Computed values

Compound, Symmetry, Method, Result
Mg2YFe2, I4/mmm, DFT (PBEsol), electronic DOS in a window of about ±0.2 eV centered on the Fermi energy 0.639 states/eV per atom; spin polarization near the Fermi level -19.67 %; GH 26.32 GPa; Hill-averaged Young's modulus 69.83 GPa; single-crystal elastic constant C11 84.52 GPa; single-crystal elastic constant C12 71.92 GPa
V7Re, I4/mmm, WC, electronic DOS in a window of about ±0.2 eV centered on the Fermi energy 1.393 states/eV per atom